Calculated properties

Compound, Symmetry, System, Theory, Remark, Result
Ni5SnAs2, -, "(001) film, about 11 Å thick (on the ordered crystal's own axes), with Bi for the outermost As", DFT-r2SCAN, -, work function 4.23 eV
CaCu₉Cd₂, -, "(100)-oriented film, about 8 Å thick, with Ag for the outermost Cd", DFT (LDA), -, work function 4.55 eV
Pd₂ZnIn, P4/mmm, "substitutional Hg impurity at the In site, 1 in 8", r2SCAN+SOC, -, density of states within about 0.4 eV of the Fermi level 0.362 states/eV per atom
Sc₇Co₂S₂ (010), Imm2, 20.3 Å film, DFT (LDA), doubtful: it includes the strain energy of another functional's geometry, surface energy 2.00 J/m²
SrMgAl₄ (10-10), P6/mmm, 4.0 Å film, r2SCAN+SOC, -, work function 4.43 eV
Cs₆Fe₂O₅, Cm, -, TASK, -, largest spin moment on one atom 3.581 μB
HfNi2Si2, P4/nmm, "(100) surface, 7.4 Å film", PET-OMat-S (machine-learned potential), -, surface energy 1.93 J/m²
Hf₂Zr₃N₄ (10-11), P-3m1, 8.2 Å film, r2SCAN+SOC, -, density of states within about 0.2 eV of the Fermi level 0.375 states/eV per atom
Zn3Ru2OsF18, P3, -, SOGGA, doubtful: the cell isn't fully relaxed, net moment 0.25 μB per atom
2H-TaS₂, P6₃/mmc, "substitutional Sn impurity at the S site, 6.25% Sn", HSE06+D3(BJ), "doubtful: the average over energy may be far from the value at the Fermi level itself, and can even change the other way", density of states within about 0.4 eV of the Fermi level 0.318 states/eV per atom
BaAuGa₂, R-3m, -, DFT-r2SCAN, -, density of states within about 0.2 eV of the Fermi level 0.631 states/eV per atom; mean Fermi velocity 4.787 10⁵ m/s
RbBeCl₃, C2/m, -, r2SCAN+D3(BJ), -, computed widest gap near the Fermi level 6.258 eV; computed gap between filled and empty levels 6.258 eV